PBE run on TiWRu3Ni3 (space group Pmm2) finished: energy of formation = -0.2 eV/atom